First-principles data

## Y$_{8}$Ag$_{2}$Ga (space group C2/m), (110) slab, 9.8 Å film
r²SCAN results
calculated energy band gap: 0.00 eV